Calculated properties

We ran r2SCAN on the point defect O_C in 4H-SiC (4H phase, +2 charge state, C_3v configuration) and found that its average distance between the defect O atom and 4 neighboring Si atoms is 2.005 angstrom and its total magnetic moment (spin contribution) is 0 μ_B.